Simulation summary

| compound | symmetry | system | method | remark | result | expt. |
|---|---|---|---|---|---|---|
| cubic BaO3Ti | - | -1% uniaxial strain along [111] | GGA-PBE | - | hole mass (harmonic mean over directions) 1.140 m_e; energy relative to the unstrained cell 1.289 meV/atom; uniaxial stress, positive in tension -2.953 GPa | - |
| O3SiZn | Cm | -2% uniaxial strain along [001] | r²SCAN | - | calculated smallest direct gap 1.615 eV | - |
| SrPbZr2O6 (strontium lead zirconium oxide) | Pmm2 | -0.8% biaxial strain in the (010) plane | GGA-PBE | - | volume 14.6 Å³ per atom | - |
| W2Al | P42/mnm | - | GGA-PBE | - | lowest optical phonon at the zone centre (negative if imaginary) 50.43 cm⁻¹ | - |
| SnGe3O8 | P2 | +2% uniaxial strain along [001], other dimensions held | optB88-vdW | - | mean electron effective mass 0.15 electron masses | - |
| MoRu | P-6m2 | - | GGA-PBEsol | - | calculated band gap 0.00 eV | Mo0.5Ru0.5 (alloy): band gap 0 eV (a metal, no gap) |
| MgIn2HfO6 (magnesium indium hafnium oxide) | P-3m1 | +2.25% uniaxial strain along [11-20] | r²SCAN | - | lattice constant a 3.479 Å; lattice constant c 11.99 Å; density 6.880 g/cm³; mean distance to the nearest neighbour 2.082 Å; shortest distance from Mg to its first shell of neighbours 2.203 Å; longest distance from Mg to its first shell of neighbours 2.276 Å | - |
| GeSiSn2 | P3m1 | - | PET-MAD-S 1.6 (machine-learned potential) | - | elastic constant C44 23.74 GPa | - |
| CaMg2N2 (calcium magnesium nitride) | P-3m1 | - | PBE+D3(BJ) | - | volume 12.9 Å³ per atom | - |
| AlO7ScSi2 | C2 | - | GGA-PBE | - | shortest distance from Al to its first shell of neighbours 1.918 Å; longest distance from Al to its first shell of neighbours 2.003 Å | - |
| Pb3Ti2SnO9 (lead titanium tin oxide) | P4mm | -1.5% biaxial strain in the (001) plane | GGA-PBE | doubtful: it includes the strain energy of another functional's geometry | energy relative to the unstrained cell -8.698 meV/atom | - |
| MnFeGa2F10 (manganese iron gallium fluoride) | C2/m | +3% biaxial strain in the (001) plane, other dimensions held | GGA-PBE | - | mean distance to the nearest neighbour 1.936 Å; shortest distance from Fe to its first shell of neighbours 1.940 Å; longest distance from Fe to its first shell of neighbours 1.940 Å | - |
| Sr4Al2PN | Amm2 | - | DFT-LDA | - | calculated band gap 0.00 eV | - |
| CaMgFeH6 (calcium magnesium iron hydride) | F-43m | -0.75% biaxial strain in the (110) plane | HSEsol | - | calculated band gap 3.92 eV | - |
| NaCuCl2 (sodium copper chloride) | Amm2 | - | PET-OMAD-S (machine-learned potential) | without LO-TO splitting | highest zone-center phonon frequency 259 cm⁻¹ | - |
| GeO4Ti | P-3m1 | +2.25% uniaxial strain along [11-20] | GGA-PBEsol | - | volume 22.7 Å³ per atom | - |